formula  system  functional  remark  thermochemical threshold energy at 0 K [eV]
the gas-phase dissociative ionization e⁻ + Ni(vtms)(CO)3 → Ni(CO)3⁺ + SiMe3(vinyl) + 2 e⁻  vtms: vinyltrimethylsilane  r2SCAN-D4//ωB97X-D3(BJ)  not checked against measurements; the double hybrid and the other functionals disagree  9.64
the gas-phase dissociative ionization e⁻ + Pt(OH)(hfac) → Pt(OH)⁺ + hfac + 2 e⁻  hfac: hexafluoroacetylacetonato  r2SCAN-D4//ωB97X-D3(BJ)  not checked against measurements  13.02
the gas-phase ion-pair formation e⁻ + AsMe2(OtBu) → AsMe(OtBu)⁺ + CH3⁻ + e⁻  -  PBE0-D3(BJ)//ωB97X-D3(BJ)  not checked against measurements  9.72
the gas-phase dissociative electron attachment e⁻ + Co(CO)(NO)(py) → Co(CO)(NO)⁻ + pyridine  py: pyridine  PBE0-D3(BJ)//ωB97X-D3(BJ)  not checked against measurements  -0.24
electron-impact cracking of SbH₂(NiPr₂) gas to SbH₂⁺ + NiPr₂ + 2e⁻  -  PBE0-D3(BJ)//ωB97X-D3(BJ)  not checked against measurements  10.61
gas-phase dissociative ionization e⁻ + Si(SiMe3)F3 → SiF3⁺ + SiMe3 + 2 e⁻  -  CCSD(T)//ωB97X-D3(BJ)  not checked against measurements  12.84
gas-phase dissociative electron attachment e⁻ + Si(nPr)(OMe)3 → Si(nPr)(OMe)2 + OCH3⁻  -  CCSD(T)//ωB97X-D3(BJ)  not checked against measurements  3.79
gas-phase dissociative electron attachment e⁻ + Nb(iPr)F4 → Nb(iPr)F3⁻ (rearranged) + F  -  PBE0-D3(BJ)//ωB97X-D3(BJ)  not checked against measurements; a ground state's spin is unsure  4.44